First-principles data

- Mn at the coincidence interface of Rh(111) with two sheets of graphene, most stable site, one solute atom per 0.81 nm², matched at 13:16 surface cells, rotated by 13.9°, graphene strained by -1.6% and -1.6%: r²SCAN+rVV10 (remark: an idealized interface, with no sites tried inside the graphene) shortest Mn-Rh distance from the solute 2.63 angstrom, QTAIM charge of the Mn solute 0.93 e, Hirshfeld magnetic moment of the manganese solute 3.59 μ_B, Mn solute Voronoi volume 13.3 Å3